K<sub>4</sub>TlAt<sub>5</sub> (I4/mmm); r²SCAN+rVV10; average volume per atom: 45.8 Å^3/atom
Zr<sub>2</sub>Ta (C2/m); DFT-r2SCAN; average volume per atom: 21.6 Å^3/atom
CsTmO2 (R-3m); DFT-r2SCAN; average volume per atom: 17.8 Å^3/atom
LiBaIrF6 (P312); DFT-r2SCAN; average volume per atom: 15.5 Å^3/atom
Mg<sub>5</sub>Au<sub>2</sub> (Ibam); DFT-r2SCAN; average volume per atom: 19.4 Å^3/atom
In<sub>3</sub>HfF<sub>7</sub> (Cm); DFT-r2SCAN; average volume per atom: 19.9 Å^3/atom
Fr<sub>2</sub>Ni<sub>3</sub>Se<sub>4</sub> (Fmmm); r²SCAN+rVV10; average volume per atom: 27.0 Å^3/atom
Fr2CoCrS4 (Fddd); r²SCAN+rVV10; average volume per atom: 29.5 Å^3/atom